* Cu$_{3}$NiPt in No. 44: AM05 computed energy gap 0.0 eV
* La5RuSn2 in Pbam: HSE12s computed energy gap 0.0 eV
* Cd5HgS3Te3 in Cm: PBEsol computed energy gap 0.2 eV
* Al$_{6}$Cu$_{2}$CoRu in No. 156: BLYP computed energy gap 0.0 eV
* AgHS in No. 39, two-dimensional structure, 1-layer slab: HISS computed energy gap 3.2 eV
* (110) Mo$_{3}$Ti$_{4}$ surface in No. 12, t$_{film}$ = 8.0 Å: LDA computed energy gap 0.0 eV
* anti-Ruddlesden-Popper Sr4Sb2O in I4/mmm: HSE06 computed energy gap 1.6 eV
* Ga$_{2}$HgSe$_{2}$, slab model of the (010) surface, thickness ≈ 9 Å, indexed as {11-20} in the underlying hexagonal cell, Te substituted for the outermost Se: LDA computed energy gap 0.4 eV
* (010) SnMg$_{3}$SrN$_{4}$ surface in No. 8, t$_{film}$ = 6.9 Å: WC computed energy gap 0.3 eV
* (010) AlAu$_{2}$ surface in No. 36, t$_{film}$ = 17.7 Å: HISS computed energy gap 0.0 eV; vs experimental value: bulk AlAu2 (phase not stated): band gap = 0 eV (metallic, no gap)
* β-As2Te3 in R-3m, sheet, 1 layer: HSE06+D3 computed energy gap 0.9 eV; vs experimental value: bulk As2Te3 (amorphous): optical gap = 0.83 eV (298 K, Tauc gap)
* α-AuTi: HSE06 computed energy gap 0.0 eV
* PtTaSe$_{3}$Te in No. 8, two-dimensional structure, 3-layer: r2SCAN+D3(BJ) computed energy gap 0.0 eV
* ZrHfCN in No. 119: r2SCAN+SOC computed energy gap 0.0 eV
* (10$\bar{1}$0) Fe$_{3}$La$_{2}$ surface in No. 164, t$_{film}$ = 3.5 Å: MS-PBEl computed energy gap 0.0 eV
* Al4CO4 in Cmc21: HSE06 computed energy gap 5.2 eV